Computed values

LiBa4Bi3O12 [Im-3m], +2% uniaxial strain along [111], other dimensions held
functional: HSE06
calculated smallest direct gap: 1.989 eV
energy difference ΔE with respect to the unstrained lattice: 2.995 meV/atom
uniaxial stress (+ tensile, − compressive): 3.415 GPa

PbSn₂Te₃ [P3̄m1]
functional: evGW@r2SCAN
calculated smallest direct gap: 0.483 eV

C₁₀H₁₂O₈ [P1̄], at p = 6 GPa
functional: HSE06+D3(BJ)
calculated smallest direct gap: 4.516 eV

LaTlTe₂ [R3̄m]
functional: HSE06@PBE
calculated smallest direct gap: 2.287 eV

cyclododecasulfur (sulfur), -1.5% (001) biaxial strain
functional: GW (G₀W₀@r2SCAN)
calculated smallest direct gap: 3.747 eV

WSe2 [P-6m2], at 2 GPa
functional: DD-r2SCANH
calculated smallest direct gap: 2.222 eV
measured: WSe2 (2H, P63/mmc) at ambient pressure: smallest direct gap = 1.71 eV (77 K, A exciton transition energy, exciton binding not added)

Na₂LiSbSe₄ [I4̄]
functional: HSE06
calculated smallest direct gap: 2.156 eV
hole effective mass (harmonic mean over directions): 0.928 m_e

Ba₃SrPb₂O₆ [P3̄m1]
functional: HSE06
calculated smallest direct gap: 3.712 eV

MgPb₄SSe₄ [I4/m], +0.5% (001) biaxial strain
functional: HSE06
remark: doubtful: the k-points may have missed a band edge, or a crossing of bands
calculated smallest direct gap: 1.526 eV

CAuClSe [Cmcm], -1% (010) biaxial strain
functional: r2SCAN0
calculated smallest direct gap: 3.884 eV

Li₂HSbS₄ [P1]
functional: r2SCAN
calculated smallest direct gap: 2.325 eV

CdScPS [R3m], on the lattice of CdInPS
functional: B3LYP
calculated smallest direct gap: 3.448 eV